DFT results

[DFT-PBEsol] MnPt2Co3 (space group C2/m, No. 12) (remark: doubtful): electronic density of states near the Fermi level (within about 0.2 eV) = 1.548 states/eV per atom, spin polarization around the Fermi energy = -22.89 %
[DFT (LDA)] Ti2NiAl3 (space group R-3m, No. 166), using the Hf2NiAl3 cell parameters: electronic density of states near the Fermi level (within about 0.2 eV) = 1.207 states/eV per atom, maximum spin magnetic moment on a single atom = 0.000 Bohr magnetons